[r2SCAN+rVV10] orthorhombic zirconium tin telluride (ZrSnTe10) [Amm2], under an applied pressure of 2 GPa: longest distance from Te to its first shell of neighbours = 4.045 Å, change in volume = -8.648 %
[HSE06 hybrid DFT] monoclinic Ag2CdSiS3Te [Cm], under biaxial strain of +0.8% in the (001) plane: longest distance from Te to its first shell of neighbours = 2.810 Å, strain normal to the (001) plane = -1.037 %
[HSE06 hybrid DFT] orthorhombic cesium lead telluride (Cs2PbTe2) [Ibam]: longest distance from Te to its first shell of neighbours = 3.153 Å
[HSE06 hybrid DFT] orthorhombic PbCd2STe2 [Imm2], under biaxial strain of +0.5% in the (001) plane: longest distance from Te to its first shell of neighbours = 3.120 Å, strain normal to the (001) plane = -0.716 %
[r2SCAN+D3(BJ)] orthorhombic C2N2Te3 [Pnma], under biaxial strain of +2.4% in the (100) plane: longest distance from Te to its first shell of neighbours = 2.735 Å, strain normal to the (100) plane = -1.752 %
[HSE06 hybrid DFT] AcLaTl2Te3Se [C2/m], -0.5% biaxial strain in the (001) plane: longest distance from Te to its first shell of neighbours = 3.500 Å, strain normal to the (001) plane = 0.455 %
[r2SCAN+D3(BJ)] monoclinic C5H10N2Te2 [C2/c], under an applied pressure of 2 GPa: longest distance from Te to its first shell of neighbours = 2.236 Å, change in volume = -10.94 %
[rVV10] monoclinic vanadium nickel telluride (VNi2Te6) [C2/m], under an applied pressure of 3 GPa: longest distance from Te to its first shell of neighbours = 2.727 Å, change in volume = -6.665 %
[HSE06 hybrid DFT] Mg2CdZnTe4 [Cm], -1% uniaxial strain along [001]: longest distance from Te to its first shell of neighbours = 2.838 Å
[r2SCAN+D3(BJ)] monoclinic tantalum telluride (Ta2Te3) [C2/m], uniaxial strain ε = -1.5% along [010]: longest distance from Te to its first shell of neighbours = 2.886 Å, mean transverse strain = 0.397 %
[HSE06 hybrid DFT] orthorhombic Cd3GeS3Te [Amm2], under biaxial strain of -1.5% in the (001) plane: longest distance from Te to its first shell of neighbours = 2.863 Å, strain normal to the (001) plane = 2.664 %
[r2SCAN+D3(BJ)] triclinic C12H8N2Te4 [P-1], under an applied pressure of 0.5 GPa: longest distance from Te to its first shell of neighbours = 2.064 Å, change in volume = -2.649 %
[DFT (PBEsol)] monoclinic Pb3Hg2S2Te3 [Cm], uniaxial strain ∥ [010]: +1.6%, transverse dimensions constant (remark: doubtful): longest distance from Te to its first shell of neighbours = 3.190 Å
[r2SCAN+rVV10] monoclinic Ge2TeSe6 [C2/m], under biaxial strain of +1.6% in the (010) plane: longest distance from Te to its first shell of neighbours = 2.805 Å, strain normal to the (010) plane = -0.678 %
[HSE06 hybrid DFT] orthorhombic ordered AgGe0.5Si0.5Te2 [Fmm2], uniaxial strain ε = +2% along [001]: longest distance from Te to its first shell of neighbours = 2.932 Å
[HSE06 hybrid DFT] monoclinic SbAs3Te6 [P21/m], under biaxial strain of +1.2% in the (001) plane: longest distance from Te to its first shell of neighbours = 3.472 Å, strain normal to the (001) plane = -1.787 %
[r2SCAN+rVV10] Mo4Te7Se [Cm], -3.6% biaxial strain in the (100) plane: longest distance from Te to its first shell of neighbours = 2.709 Å, strain normal to the (100) plane = 1.970 %
[r2SCAN+D3(BJ)] monoclinic HfPt2Se4Te2 [Cm], under biaxial strain of +2% in the (001) plane: longest distance from Te to its first shell of neighbours = 2.925 Å, strain normal to the (001) plane = -2.581 %
[HSE06 hybrid DFT] orthorhombic ordered SrSe0.25Te0.75 [Cmmm]: longest distance from Te to its first shell of neighbours = 3.367 Å
[r2SCAN meta-GGA] orthorhombic Ag3TeSe4 [Cmmm], uniaxial strain ε = -1% along [001]: longest distance from Te to its first shell of neighbours = 2.809 Å
[HSE06 hybrid DFT] monoclinic magnesium cadmium mercury telluride (Mg3Cd2HgTe6) [Cm], uniaxial strain ε = +1.5% along [100]: longest distance from Te to its first shell of neighbours = 2.857 Å, mean transverse strain = -0.501 %
[r2SCAN meta-GGA] monoclinic lead tin telluride (Pb3SnTe4) [C2/m], under biaxial strain of -1% in the (001) plane: longest distance from Te to its first shell of neighbours = 3.275 Å, strain normal to the (001) plane = 0.659 %